Computed values

- Si(100)-(2×1) surface with every surface dimer terminated by one Br per atom, etch step (*Si)SiBr3 → *SiBr + SiBr2(g) (SiBr2 leaving; once the site has reacted with 2 HBr), 1.18 nm² cell: r2SCAN+rVV10 (remark: includes the strain of a crowded layer) r(Si-Br) at the TS, bond formed 2.68 Å, Si-Br separation at the saddle point (bond broken in the reaction) 2.40 Å, r‡(Si-Si), bond cleaved in the reaction 2.90 Å, lower limit of the imaginary vibrational frequency at the transition state 113 cm^-1